Computed values

Ba₂ZrTiO₆ in Pmm2, Zr(Ti)×, relative to the pure elements, supercell of 40 atoms
functional: DFT-r2SCAN
defect formation energy: -0.9 eV

PtNiF₄ in Cmmm, Fe(Ni), substituted fraction x = 1/4
functional: DFT-PBEsol
length of lattice vector a: 6.917 angstrom
b: 7.157 angstrom
c lattice constant: 3.090 angstrom
doped-site bond distance d_avg, averaged over the 6 nearest neighbours: 1.993 angstrom
volumetric strain based on volume per atom: 1.244 %